orthorhombic Mn6C2O in Cmmm / PBEsol (remark: without LO-TO splitting) / ω_max(Γ) 730 cm^-1
MoRhCu4 in F-43m / SevenNet-l3i5 (machine-learned potential) (remark: without LO-TO splitting) / ω_max(Γ) 420 cm^-1
MgFe2B2 in I4/mmm / PBEsol (remark: not the ground state; without LO-TO splitting) / ω_max(Γ) 586 cm^-1
rhombohedral intermetallic Ta7Pd6 in R-3m / EAM (force field) (remark: without LO-TO splitting) / ω_max(Γ) 285 cm^-1